Calculated properties

- cubic RuSc₂Si in Fm3̄m, #225: DFT (PBEsol) formation energy per atom -0.6 eV atom⁻¹
- K4MgCr3O12 in P-3: DFT (r2SCAN) formation energy per atom -2.2 eV atom⁻¹
- monoclinic VScO₄ in P2/c, #13: the Bethe-Salpeter equation (on r2SCAN's bands) S1 exciton binding energy (BSE) 0.666 eV, first bright exciton energy above S1 0.000 meV, total oscillator strength per unit volume of the lowest-energy bright exciton 0.17 per nm³, energy of the lowest singlet exciton relative to the lowest triplet 114.6 meV
- hexagonal Tl₂Sr in P6₃/mmc, #194: DFT (r2SCAN) mass density 8.74 g/cm^3, energy above the convex hull of competing phases -45 meV atom⁻¹, atomization energy per atom 2.43 eV atom⁻¹, DOS at the Fermi level 0.19 per eV per atom
- alpha-MoSi₂ in I4/mmm, #139: DFT (r2SCAN) width of the photon-energy range with indefinite permittivity 0.00 eV, metric chroma (C*) 6, L* 74, a* (redness/greenness) 0.00, b* -6, minimum ħω_p over polarizations 2.14 eV
- GeAsTe4I3 in P3m1: hybrid DFT (HSE06) computed smallest direct gap 1.18 eV
- CsCl-type CaTl in Pm-3m, wavelength: 555, thickness: 10: PBEsol, for the best-conducting or the mean polarisation first plasmon energy Ep (best-conducting or mean polarisation) 10.11 eV
- KBi2InO6 in R3: r2SCAN, for one domain at 0 K magnitude of the longitudinal piezoelectric coefficient d33 along c 2.5 pC/N
- Gd2NF3 in P-4m2: DFT (r2SCAN) volume 14 Å3/atom
- rhombohedral InKO₂ in R3̄m, #166: r2SCAN+rVV10 mass density 5.40 g/cm^3, energy above the convex hull of competing phases -136 meV atom⁻¹, atomization energy per atom 4.20 eV atom⁻¹
- cubic CsBF₄ in F4̄3m, #216: DFT-LDA formation energy per atom -3.2 eV atom⁻¹; vs lab value: CsBF4 (Pnma): formation enthalpy -1887.8 kJ/mol (298 K)
- Hf2TiN in Amm2: DFT (r2SCAN) mass density 10.81 g/cm^3, energy above the convex hull of competing phases 28 meV atom⁻¹, atomization energy per atom 6.61 eV atom⁻¹, DOS at the Fermi level 0.43 per eV per atom
- trigonal Cs₃Ta₃O₁₂B₂ in P31m, #157: r2SCAN+rVV10 volume 14 Å3/atom
- ScRuAs in Pnma: DFT (PBE) net magnetization 0.0 μ_B/atom
- trigonal PbTh₃Sb₂ in P3̄m1, #164: DFT (PBEsol) volume 32 Å3/atom
- SrSbSeF in P21/m: r2SCAN+rVV10 formation energy per atom -2.3 eV atom⁻¹
- rhombohedral TiK₃RbS₄ in R3m, #160: hybrid DFT (HSE06) formation energy per atom -1.4 eV atom⁻¹
- monoclinic LuCI in P2₁/c, #14: r2SCAN+rVV10 formation energy per atom -1.0 eV atom⁻¹
- tetragonal SnPbS₂ in P4/mmm, #123: r2SCAN+rVV10 net magnetization 0.0 μ_B/atom
- tetragonal GaCsO₂ in I4̄2d, #122, gap: G0W0: the Bethe-Salpeter equation (on r2SCAN's bands) S1 exciton binding energy (BSE) 0.476 eV, energy of the lowest singlet exciton relative to the lowest triplet 182.1 meV
- monoclinic SnK₂GeH₆ in P2₁/m, #11: r2SCAN+rVV10 highest value of the Brillouin figure n⁷p²/(ρv) 2024 10⁻⁹ m² s/kg, pressure derivative of the average refractive index (dn/dP) 68.93 10⁻³ per GPa, maximum stress-optic coefficient 36.4 per TPa, maximum acousto-optical figure of merit n⁶p²/(ρv³) for longitudinal sound waves 129.94 10⁻¹⁵ s³/kg
- rhombohedral SrBaO₂ in R3̄m, #166: hybrid DFT (HSE06) volume 19 Å3/atom
- orthorhombic KSb₃O₄Cl₂ in Amm2, #38: r2SCAN+rVV10 mass density 4.99 g/cm^3, energy above the convex hull of competing phases 26 meV atom⁻¹, atomization energy per atom 3.90 eV atom⁻¹
- rhombohedral Sn₃GaAu₄Sb in R3m, #160, wavelength: 633, thickness: 10: DFT (PBEsol) mean absorption cross section per unit volume of a small sphere in water at wavelengths from 400 to 700 nm 10.3 μm² per μm³, mean absorption cross section per unit volume of a small sphere in water at wavelengths from 700 to 1350 nm 2.2 μm² per μm³, imaginary part of the interband dielectric function averaged over 800–2500 nm 72.2